Formula  Symmetry  System  Method  Result  observed
FeB-type TiSi (001)  Pnma, orthorhombic  9.9 Å thick layer  DFT-LDA  calculated bandgap 0.00 eV  bulk TiSi (Pnma): band gap 0 eV (metallic, no gap)
LaCu2Si2 (100)  I4/mmm, tetragonal  8.2 Å thick layer  DFT (PBEsol)  WF 3.92 eV  -